Simulation summary

At the rev-vdW-DF2 level, Co/Si-terminated CoSi(100) with adsorbed SiCl2N(CH3)2 shows a longest Si-Cl bond length in the adsorbate of 2.24 Å.